First-principles data

- Ag7Cu3 (R-3m, No. 166), neutral V_Cu (12-fold site), 40-atom simulation cell, Cu-rich chemical potentials: PET-OMAD-S (machine-learned potential) E_f 1.00 eV
- CdHgZn2S4 (Pm), neutral S vacancy (next to 1 Cd, 2 Hg and 1 Zn), 32-atom cell, from the pure elements: AM05 (remark: doubtful: it includes the strain energy of another functional's geometry) E_f 1.95 eV
- Mg3Zn5S5Se3 (P3m1, No. 156), neutral V_Se (site 1 of 3), 64-atom supercell, referenced to the pure elements: DFT (r2SCAN) E_f 3.84 eV
- CaZn2AlSi (I-4m2, No. 119), neutral Zn_Si, 25-atom supercell, referenced to the pure elements: PET-OMAD-S (machine-learned potential) E_f 0.03 eV
- SrPtCuAs2 (P4/nmm, No. 129), neutral V_Cu, 30-atom supercell, referenced to the pure elements: DFT (PBEsol) E_f 0.42 eV
- Ca4PtBiO (I4mm), neutral O vacancy, 35-atom cell, from the pure elements: DFT (PBEsol) E_f 5.84 eV
- Sr3Ag2 (R-3, No. 148), neutral Ag_Sr (4-fold site), 30-atom simulation cell, Ag-rich chemical potentials: vdW-DF-C09 (remark: doubtful: it includes the strain energy of another functional's geometry) E_f 1.41 eV
- Hf2Zn3In (Fmmm, No. 69), neutral Hf_In, 36-atom supercell, referenced to the pure elements: vdW-DF3-opt2 (remark: doubtful: it includes the strain energy of another functional's geometry) E_f 1.12 eV
- scheelite-type ScVO4, neutral v_Sc, 24-atom supercell, referenced to the pure elements: DFT (r2SCAN) E_f 14.73 eV
- MgSc2Al9 (P4/mmm, No. 123), neutral Sc_Mg, 48-atom supercell, referenced to the pure elements: PET-OMAD-S (machine-learned potential) E_f -1.89 eV
- SnGe12Si3 (P3m1), neutral Ge vacancy (site 11 of 12), 64-atom cell, from the pure elements: MACE-MPA-0 (machine-learned potential) E_f 2.15 eV
- Cd5Zn2S7 (Cm, No. 8), neutral V_Zn (site 2 of 2), 28-atom supercell, referenced to the pure elements: DFT (LDA) (remark: doubtful: it includes the strain energy of another functional's geometry) E_f 4.29 eV
- LaNiAgSi2 (P4/nmm, No. 129), neutral V_Ni, 30-atom supercell, referenced to the pure elements: r2SCAN+rVV10 E_f 2.31 eV
- BaLaZnNbO6 (P1, No. 1), neutral V_O (site 1 of 6), 40-atom supercell, referenced to the pure elements: r2SCAN+rVV10 E_f 5.79 eV
- Hf2InN (P6_3/mmc, No. 194), neutral C_i, 32-atom supercell, referenced to the pure elements: hybrid DFT (HSE06) (remark: doubtful: it includes the strain energy of another functional's geometry) E_f 1.71 eV
- Ni3Si4 (P-1), neutral Ni vacancy (10-fold site), 35-atom cell, Ni-rich: hybrid DFT (HSE06) (remark: doubtful: it includes the strain energy of another functional's geometry) E_f 1.81 eV
- Ca2MgCu2 (P-3m1, No. 164), neutral H_i, 30-atom supercell, referenced to the pure elements: DFT (r2SCAN) E_f -0.60 eV
- Pt5Pd3 (R-3m), neutral Pt vacancy (site 1 of 3), 32-atom cell, Pd-rich: DFT (r2SCAN) E_f 1.14 eV
- Ba2AgAuAs2 (P-6m2), neutral Au vacancy, 24-atom cell, from the pure elements: optB88-vdW (remark: doubtful: it includes the strain energy of another functional's geometry) E_f 0.76 eV
- Fe5Co3B4 (Cm, No. 8), neutral V_Co (next to 4 B, 4 Co and 7 Fe), 36-atom supercell, referenced to the pure elements: DFT (PBEsol) E_f 1.99 eV
- NaY2AgSe4 (P2/m), neutral Y vacancy (site 1 of 2), 32-atom cell, from the pure elements: r2SCAN+rVV10 E_f 7.51 eV
- In5Al3P7Sb (Pm), neutral Al-on-In antisite (site 2 of 5), 32-atom cell, from the pure elements: DFT (r2SCAN) E_f -0.71 eV
- Ga6SbAs5 (P31m), neutral Ga interstitial, 36-atom cell, from the pure elements: DFT (LDA) (remark: doubtful: it includes the strain energy of another functional's geometry) E_f 1.61 eV
- Pt2Pd5 (C2/m, No. 12), neutral V_Pt, 28-atom simulation cell, Pd-rich chemical potentials: rev-vdW-DF2 (remark: doubtful: it includes the strain energy of another functional's geometry) E_f 1.32 eV
- Ca2RhPd3Ge4 (P-4m2, No. 115), neutral V_Ca, 40-atom supercell, referenced to the pure elements: DFT (r2SCAN) E_f 3.31 eV
- Ni3Zn (I4/mmm, No. 139), neutral V_Zn, 32-atom simulation cell, Ni-rich chemical potentials: r2SCAN+rVV10 (remark: doubtful: it includes the strain energy of another functional's geometry) E_f 2.05 eV
- CsRbS2 (Imm2, No. 44), neutral V_Rb, 32-atom supercell, referenced to the pure elements: r2SCAN+rVV10 E_f 2.94 eV
- Na2ZrF6 (P-31m, No. 162), neutral Ar_i, 27-atom supercell, referenced to the pure elements: DFT (r2SCAN) E_f 1.95 eV
- La2Pd3InSi4 (P-4m2, No. 115), neutral V_Si (site 3 of 3), 30-atom supercell, referenced to the pure elements: PET-OMat-S (machine-learned potential) E_f 1.13 eV
- Cd3Zn4S7 (Cm, No. 8), neutral S_i, 28-atom supercell, referenced to the pure elements: PET-OMat-S (machine-learned potential) E_f 1.61 eV
- Sn7Ge9 (P1), neutral Sn vacancy (site 6 of 7), 32-atom cell, Sn-rich: r2SCAN+rVV10 (remark: doubtful: it includes the strain energy of another functional's geometry) E_f 1.88 eV
- BaYAgSSe2 (Cmcm, No. 63), neutral Y_Ba, 36-atom supercell, referenced to the pure elements: r2SCAN+D3(BJ) (remark: doubtful: it includes the strain energy of another functional's geometry) E_f 2.47 eV